Calculated properties

* Na2Li2Cl3Br (space group P4/mmm, no. 123): MACE-MPA-0+D3(BJ) (machine-learned potential) (remark: doubtful: the cell and its end members may not have kept one structure) enthalpy of mixing ΔH_mix from the Pm-3m end members Li4Cl3Br and Na4Cl3Br 28.26 meV atom⁻¹
* wurtzite MgTe, +4.5% shear strain between [11-20] and [0001]: r²SCAN (remark: without LO-TO splitting) ω_max(Γ) 265 1/cm
* LaSc3 (space group Cmmm, no. 65): HSE (remark: doubtful) average band velocity magnitude at EF 2.131 10⁵ m/s
* NaAg3ZrTe4 (space group P-43m, no. 215): MACE-MPA-0+D3(BJ) (machine-learned potential) Hill shear modulus 5.07 GPa, isotropic Young's modulus in the Voigt–Reuss–Hill (VRH) scheme 14.40 GPa, c11 41.01 GPa, c12 24.16 GPa, c44 3.56 GPa, polycrystalline Poisson's ratio ν (Hill average) 0.419
* Ca3BiBrCl2 (space group P4/mmm, no. 123): LDA effective mass of electrons 0.39 mₑ
* LiCuInAlTe4 (space group I-4, no. 82): vdW-DF2 calculated Eg 0.7 eV
* Ba2AuAlO4 (space group P4/mmm): GGA-PBEsol 193 nm extinction coefficient 0.838
* Li2HfP2 (space group P-3m1): GGA-PBEsol heat of formation -0.9 eV atom⁻¹
* Ni3SnN (space group Pm-3m), +3% biaxial strain in the (111) plane: HISS (remark: without LO-TO splitting) ω_max(Γ) 546 1/cm
* CuAlSeS (space group Cc, no. 9): SevenNet-0 (machine-learned potential) transverse elastic wave velocity in the polycrystal 2.498 km s⁻¹, Debye temperature (elastic) 305.5 K
* MgPb3Sn2Se6 (space group P3m1, no. 156): r²SCAN cell parameter a 4.242 Å, unit-cell parameter c 20.99 Å, ρ_calc 6.890 g/cm³, mean NN distance 2.981 Å, shortest Mg–neighbor distance in the first coordination shell 2.838 Å, distance from magnesium to the furthest atom in its first coordination sphere 2.843 Å
* MgZn4S3Se2 (space group R3m, no. 160), +1.2% uniaxial strain along [1-100]: GW (G0W0@r2SCAN) calculated Eg 3.0 eV
* wurtzite ZnTe, +3.6% shear strain between [11-20] and [0001]: PBEsol on HSE06 bands+SOC μn (directional avg., T = 300 K) 1255 cm2/V·s, direction-averaged hole drift mobility at 300 K 185.4 cm2/V·s; vs lab value: ZnTe (F-43m): hole mobility 0.01 m²/(V s) (300 K, p-type); ZnTe (phase not stated): electron mobility 340 cm²/(V s) (298 K, measured on illuminated samples)
* In4Al4P3As5 (space group Cm, no. 8): GGA-PBEsol (remark: without LO-TO splitting) ω_max(Γ) 403 1/cm
* TaIr2Cu (space group I4/mmm, no. 139): PET-OMat-S (machine-learned potential) c44 131.9 GPa, polycrystalline Poisson's ratio ν (Hill average) 0.332, longitudinal sound speed in the polycrystalline material 4.653 km s⁻¹, transverse elastic wave velocity in the polycrystal 2.336 km s⁻¹, Debye temperature (elastic) 318.1 K
* LaCu2Si3 (space group P6/mmm, no. 191): optB86b-vdW heat of formation -0.3 eV atom⁻¹